First-principles data

When N,N-dimethylaniline adsorbed on amorphous Si3N4, surface groups: 4.3 NH2/nm² + 4.3 NH/nm² (A = 1.16 nm², P = 10 Pa) is calculated with transition-state theory on rev-vdW-DF2//r²SCAN+rVV10 (remark: not checked against measurements; one patch of a glass that a learned potential made; the reference surface relaxed to a lower form; the slab has a lower form), the log10 of the equilibrium fractional coverage of the molecular (non-dissociated) precursor state at 250 °C, ignoring its reactions is -7.4.

We ran transition-state theory on rev-vdW-DF2//r²SCAN+rVV10 on bis(cyclopentadienyl)ruthenium adsorbed on a full inhibitor layer of butylphosphonic acid (bound by BuPO3H2 + OH* → PC4H10O3* + H2O; 0.7 per nm²) on methylated amorphous SiO2 with 2.8 Si-CH3/nm² and 1.4 OH/nm² (model of SiOCH) (A = 1.45 nm², P = 10 Pa) (remark: not checked against measurements; one patch of a glass that a learned potential made; the slab may have a lower form; with estimated vibrations) and found that its log10 of the equilibrium fractional coverage of the molecular (non-dissociated) precursor state at 250 °C, ignoring its reactions is -6.8.

When AlCl3 adsorbed on a full inhibitor layer of (dimethylamino)trimethylsilane (bound by SiMe3(NMe2) → SiC5H14N* + ½ H2; 2.0 per nm²), less one molecule per cell, on clean W(110) (A = 1.48 nm², P = 10 Pa) is calculated with transition-state theory on optB88-vdW//r²SCAN+rVV10 (remark: not checked against measurements; with estimated vibrations), the log10 of the equilibrium fractional coverage of the molecular (non-dissociated) precursor state at 250 °C, ignoring its reactions is 0.0.

We ran transition-state theory on optB88-vdW//r²SCAN+rVV10 on tetrakis(tert-butoxo)hafnium adsorbed on a full inhibitor layer of bis(dimethylamino)dimethylsilane (bound by SiMe2(NMe2)2 → SiC6H17N2* + ½ H2; 1.9 per nm²) on clean Ru(0001) (A = 1.57 nm², P = 10 Pa) (remark: not checked against measurements; with estimated vibrations) and found that its log10 of the equilibrium fractional coverage of the molecular (non-dissociated) precursor state at 250 °C, ignoring its reactions is -6.3.